crystal & symmetry & system & functional & remark & result \\
\hline
H loss from adsorbed Mo(NH$_{3}$)(PF$_{3}$)$_{5}$ to give Mo(NH$_{2}$)(PF$_{3}$)$_{5}$* and H* on β-Mo$_{2}$N(001) with Mo/N termination & - & - & r²SCAN+rVV10//rev-vdW-DF2 & this method puts whole depositions too far uphill & reaction energy (each species adsorbed separately) -1.06 eV \\
clean β-Ga$_{2}$O$_{3}$(010) slab & - & ordered monolayer of the phosphonic acid C4H11O3P (R-PO(OH)2 → RPO3H* + H*, R = butyl, H* on a surface anion) & BEEF-vdW on rev-vdW-DF2 geometries & not checked against measurements; the uncoated surface has a lower, rebuilt form; a small difference, which magnifies errors; at one density or more, protons moved, so the layer isn't quite the equation's product; at one density or more, includes a rearrangement of the surface & reaction energy per added molecule (on going from 1.46 to 2.91 per nm², negative if favourable) -2.8 eV; reaction energy per added molecule (on going from 2.91 to 4.37 per nm², negative if favourable) -2.0 eV \\
intermediate of the gas-phase reaction CoCp(CO)2 + SiF(OSiH3)3 → CoF(CO)2 + Si(OSiH3)3(cyclo[CHCHCHCHCH]) & - & singlet, with both the old and the new bonds; second reactant: a molecular model of a fluoride; surface modeled: silica & ωB97X-D3(BJ) & - & entropy at 298 K and 1 bar relative to the separated reactants -226.4 J/(mol K); total Hirshfeld charge on the first reactant's atoms 0.44 e \\
monoclinic ZrO2 & P21/c & C on O's site next to Cl on O's site, charge 0, spin 1/2, on the O site with 4 Zr at a mean 2.21 Å and the O site with 3 Zr at a mean 2.09 Å, about C1 symmetry, nucleus: Cl with 3 Zr at 2.43 to 2.58 Å, 1 C at 2.49 Å and 3 O at 2.67 to 2.78 Å, part of the defect, 2.49 Å from the atom with the most spin & PBEsol on HSE06 geometries & this charge is never the stable one & quadrupole coupling eQVzz/h of ³⁵Cl 13.7 MHz; net spin on the atom (in its Voronoi cell) 0.107 electrons \\
2H-aluminum nitride & - & O$_{N}$-Si$_{Al}$, charge +1, spin 1/2, about Cs symmetry, nucleus: Al with 1 O at 1.82 Å and 3 N at 1.86 to 1.89 Å, 3.35 Å from the atom with the most spin, mean of 2 alike & PBEsol on HSE06 geometries & this charge is never the stable one; the isotropic part lacks core polarization & isotropic ²⁷Al hyperfine coupling a -2.25 MHz; axial ²⁷Al hyperfine coupling b (A∥ = a + 2b) 0.97 MHz \\
loss of one H atom from adsorbed CH$_{3}$OH to the Ru(0001) surface, leaving CH$_{3}$O* and H*, at a CO precoverage of 5.9 per nm² & - & 1.02 nm² cell & rev-vdW-DF2 & not checked against measurements & reaction energy (each species adsorbed separately) -0.52 eV \\
gaseous InFCl & - & name: chlorofluoroindium & G0W0@ωB97X-D3(BJ)//ωB97X-D3(BJ) & not checked against measurements & binding energy of occupied level 1 (counted from the highest, with levels of like energy grouped) 9.6 eV; binding energy of occupied level 2 (counted from the highest, with levels of like energy grouped) 11.9 eV; binding energy of occupied level 3 (counted from the highest, with levels of like energy grouped) 12.7 eV; binding energy of occupied level 4 (counted from the highest, with levels of like energy grouped) 13.4 eV; binding energy of occupied level 5 (counted from the highest, with levels of like energy grouped) 13.6 eV; binding energy of occupied level 6 (counted from the highest, with levels of like energy grouped) 13.8 eV \\
bare (110)-oriented molybdenum surface & - & ordered monolayer of the thiol C7H8S (R-SH → RS* + ½ H2, R = benzyl), 4.77 molecules per nm², 2 per cell & rev-vdW-DF2 & this kind of calculation missed its lab check; such tilts were far too large & mean tilt of the tails from the surface normal 41 degrees \\
amorphous In-Ga-Zn oxide (In:Ga:Zn = 2:3:1) & - & 13 O atoms (those within 4 Å of the defect) at an O vacancy (charge +2; the missing O was bonded to 1 In and 2 Ga; nearest metals Ga at 1.9 Å, In at 2.0 Å, Ga at 2.2 Å, In at 2.9 Å and Ga at 3.6 Å) & r²SCAN & not checked against measurements; a learned potential made the glass; includes a lasting rearrangement of the glass; without the cell's charged background, about 0.2 eV higher per unit of positive charge & mean initial-state O 1s binding-energy shift (relative to the same atoms without the defect) 0.27 eV \\
bare Ir(111) & - & etch step CH3Cl(g) → CH3 (on 1 Ir) + Cl (on 3 Ir) (CH3Cl breaking its C-Cl bond), 1.02 nm² cell & rev-vdW-DF2//r²SCAN+rVV10 & not checked against measurements; a lower path may exist & activation barrier (from the adsorbed state) 1.21 eV; transition-state energy (relative to the separated reactants) 0.69 eV; reverse barrier 2.03 eV; overall barrier (largest rise from any state to a later one) 1.21 eV \\
cubic Y2O3 & Ia-3 & interstitial Pd, in the lowest form on its migration path & GGA-PBEsol & a rival form or path lies close; not checked against measurements & lowest principal value of the elastic dipole (positive if it expands the crystal) (charge 0) 10.1 eV; middle principal value of the elastic dipole (positive if it expands the crystal) (charge 0) 13.4 eV; highest principal value of the elastic dipole (positive if it expands the crystal) (charge 0) 20.0 eV \\
reaction Al(N(CH3)2)3* → Al(N(CH3)2)2* + N(CH3)2* on Al/Ni-terminated NiAl(110) precovered with 1.2 iPr-amd per nm² & - & 1.64 nm² cell, iPr-amd: N,N'-diisopropylacetamidinate & rev-vdW-DF2 & - & Al-N distance in the transition state (breaking bond) 3.15 Å; magnitude of the transition state's imaginary frequency (rigid slab) 102 cm-1; net Bader charge on the adsorbate in the transition state -0.40 e; zero-point correction to the forward barrier -0.03 eV \\
wurtzite GaN & P63mc & interstitial Ti, charge +4, atom: Ti with 6 N at 1.82 to 2.68 Å and 6 Ga at 2.52 to 2.72 Å, part of the defect & PBEsol ΔSCF on r²SCAN geometries & such values missed their lab check, which had only other elements; less sure, as charge may have moved towards the hole & core-level Ti 2p binding-energy shift (relative to Ti on Ga's site at charge +1) 1.32 eV \\
clean amorphous Al$_{2}$O$_{3}$ surface & - & surface Al atom (bonded to 4 O, and to Cl of the adsorbate; 1.0 Å below the adsorbate-free surface's top heavy atom) beside intact adsorbed TiCl4, coverage 0.90 per nm² & r²SCAN+rVV10 & one small patch, and a learned potential made the glass; at best metastable, as a reacted form is lower & shortest bond length Al-O 1.76 Å; longest bond length Al-O 2.00 Å; bond length Al-Cl (to the adsorbate) 2.31 Å \\
gaseous LiF & - & name: lithium fluoride & G0W0@ωB97X-D3(BJ)//ωB97X-D3(BJ) & not checked against measurements & binding energy of occupied level 2 (counted from the highest, with levels of like energy grouped) 11.9 eV; binding energy of occupied level 3 (counted from the highest, with levels of like energy grouped) 32.2 eV \\
clean AlAs(110) & - & reaction NH3(g) → NH2* + H* (dissociative adsorption; NH2 goes to the Al atom and H to the As atom) at two bonded surface atoms (bare Al and bare As), 1.36 nm² cell & rev-vdW-DF2//r²SCAN+rVV10 & r2SCAN+rVV10 missed its lab check on barriers & activation barrier (from the adsorbed state) 1.78 eV; transition-state energy (relative to the separated reactants) 0.17 eV; reverse barrier 0.48 eV \\
interstitial H atom near the interface of a HfO$_{2}$ layer on Ge(001) & - & 0.2 Å into the amorphous HfO2 from interface 1, the upper (001) face of Ge against HfO2, bonded to 1 O at charge +1, bonded to 1 O at charge -1 & r²SCAN & one site in one model; shallow levels aren't counted; includes a wider rearrangement of the stack & stable charge across the gap of Ge 1 e \\
the gas-phase ion-pair formation e⁻ + MgH(NMe2) → MgH⁻ + NMe2⁺ (rearranged) + e⁻ & - & - & B2GP-PLYP-D3(BJ)//ωB97X-D3(BJ) & not checked against measurements & thermochemical threshold energy at 0 K 7.95 eV \\
amorphous In-Zn mixed oxide with a molar In-to-Zn ratio of 1:2 & - & O atom (bonded to 2 In and 2 Zn at 1.96 to 2.24 Å), defect-free, quenched sample 3 & LAK on r²SCAN geometries & such values missed their lab check; a learned potential made the glass & quadrupole coupling C_Q of ¹⁷O 2.61 MHz \\
OH-terminated α-cristobalite SiO$_{2}$(101) with 4.9 single Si-OH groups per nm² & - & band of the bend of OH bonded to Hf (mixed with the torsion of OH bonded to Si; one mode per cell) at the reacting site before the step O-HfCl2(OH)* + H2O → O-HfCl(OH)2* + HCl (earlier: HfCl4 binds at O-H and loses Cl as HCl, then H2O replaces the grafted group's Cl with OH, releasing HCl), 1.6 nm² cell & GGA-PBEsol & not checked against measurements; rough, from few k-points & infrared intensity (per cell, summed over both in-plane directions) 160 km/mol \\
Pca2₁ HfO$_{2}$ with 12.5% Ti on the cation sites & - & (001) film at -2% biaxial strain, one quasi-random Hf28Ti4O64 cell, uniform polarization reversal with oxygen crossing the cation planes, through Pbcm & DFT-LDA & the same calculation in r2SCAN+rVV10 missed its lab check; real films switch at far lower fields & intrinsic coercive field from the path's steepest slope (forward) 17.9 MV/cm; intrinsic coercive field from the path's steepest slope (backward) 16.8 MV/cm \\
O_1 on clean InAs(110) & - & - & r²SCAN+rVV10 & this method missed its lab check on barriers; the saddle lies beneath the surface; may depend on the cell and k-mesh & hopping diffusion barrier in the easiest direction 1.462 eV \\
prereaction complex for gas-phase formation of MoO(OH)$_{3}$Cl and HCl from MoO(OH)$_{2}$Cl$_{2}$ and H$_{2}$O by protonolysis & - & singlet & ωB97M-V//ωB97X-D3(BJ) & not checked against measurements & enthalpy at 298 K relative to the separated reactants -45.4 kJ/mol \\
SiH$_{3}$N(CH$_{3}$)$_{2}$* dissociation into SiH$_{2}$N(CH$_{3}$)$_{2}$* and H* on Si-terminated CoSi$_{2}$(111) with 5.4 preadsorbed Co atoms per nm² & - & 1.12 nm² cell & harmonic transition-state theory on RPBE//rev-vdW-DF2 & no saddle was found on the path; may be too fast, as any rise to the separated fragments isn't counted & log10 of the reaction probability per collision from the gas (300 °C) 0.0 \\
the aqueous cleavage of the Ta-O bond of TaO(OH)2-OTaO(OH)2 (a cluster model of Ta2O5) by HF & - & 1 further explicit water, etchant at 1 mol/L, a path on which the metal first binds the new group & ωB97M-V/C-PCM//B3LYP-D4 & this method missed its lab check; the change with temperature is unreliable; the metal has fewer neighbors than in many solids, so may react far more easily than its film; the metal may hold too few waters; ωB97M-V's barriers on metals are below measured ones; forms with a further bridge, which can be much lower, were left out & log10 of the Eyring rate per bond in s⁻¹ (80 °C, 1 mol/L of etchant) 1.1 \\
vacuum-separated ZrO$_{2}$ (111) slab containing 6 cation layers and constructed from the monoclinic structure (space group P21/c) & - & bare, doped with 1 Ge for Zr per 49 Å² cell, dopants in the outermost cation layer & r²SCAN+rVV10 & not checked against measurements; includes a lasting rearrangement of the host & mean effective coordination number of Ge 3.8; mean bond length of Ge 1.777 Å; mean Bader charge of Ge 2.38 e; mean change in the bond vectors far from the dopants 0.02 Å \\
HZO & Pc, no. 7 & Al$_{Zr}$-H$_{i}$, net spin 1 μB at charge -1 and 0 μB at charge -2, in a metastable form at charge -1 & HSE06 + one-dimensional multiphonon theory & one charge is never the lowest (negative U); the host also self-traps holes; near or past the s-wave limit, so it only shows fast capture; depends on where the coupling is taken; such values missed their lab check badly, and real capture can be far faster & direct multiphonon capture cross-section at 300 K (hole capture at charge -2) 1e-13 cm²; direct multiphonon capture cross-section at 150 K (hole capture at charge -2) 1.1e-13 cm²; direct multiphonon capture cross-section at 450 K (hole capture at charge -2) 1.1e-13 cm²; direct multiphonon capture coefficient at 300 K (hole capture at charge -2) 7.4e-07 cm³/s; activation energy of the capture cross-section near 300 K (hole capture at charge -2) 0.00 eV \\
(0001) face of beta-Si$_{3}$N$_{4}$ bearing 6.0 NH$_{2}$ and 6.0 NH species per square nanometre & - & C atom (in a molecule with no bond to the surface; bonded to 3 H and N; one of 10 alike) of intact adsorbed Ta(NMe2)5, coverage 0.67 per nm² & HSE06 ΔSCF on r²SCAN+rVV10 geometries & its lab check passed, but had no case like this & core-level C 1s binding energy (from the vacuum level of the adsorbate-free surface, calibrated to one measured line) 289.97 eV \\
Ta$_{2}$AlC & P6$_{3}$/mmc, no. 194 & Ni$_{C}$ & optB86b-vdW on r²SCAN geometries & not checked against measurements & solution energy (against bulk Ni and diamond) 4.34 eV \\
interstitial H near the interface of amorphous La2O3 on amorphous SiO2 & - & 1.8 Å into the amorphous La2O3 from interface 2, bonded to 1 O at charge +1, bonded to 3 La at charge -1 & r²SCAN & one site in one model; a metastable level in HSE06; the H stays a proton, with its electrons on the stack's own atoms; not converged with the cell's size; the same calculation in HSE06 missed its lab check & transition level above valence band of amorphous La2O3 (0/-1) 1.07 eV \\
the reaction SiHCl3* → SiHCl2* + Cl* on Ni-terminated δ-Ni2Si(100) (axes b < a < c) precovered with 5.7 CO per nm² & - & 1.05 nm² cell & rev-vdW-DF2 & the saddle has no imaginary mode on a rigid slab; the layer rearranges into a higher form than its reference, and a lower one may exist; the barrier may be too low, as DFT didn't follow the whole path & Si-Cl distance in the transition state (breaking bond) 3.11 Å; net Bader charge on the adsorbate in the transition state -0.46 e; zero-point correction to the forward barrier 0.00 eV \\
InGaZnO$_{4}$ in non-crystalline form & - & reaction In-O + H2 → In-H + H-O of one molecule with one In-O bond, at one 2.18 Å bond picked as typical, with the attacked In bonded to 5 O, and the leaving O to 1 Ga, 1 Zn and 1 In at angles of 114° and 126° to the bond & rev-vdW-DF2 on r²SCAN+rVV10 geometries & barely checked against measurements; a learned potential made the glass; probably about 0.2 eV too low, to judge by coupled cluster on molecules; the search is unsure in glasses with a metal; reducing the cations instead may be far more favourable & transition-state energy (relative to the free gas and the empty glass) 1.74 eV; activation barrier (from the molecule's lowest state beside the bond) 0.44 eV \\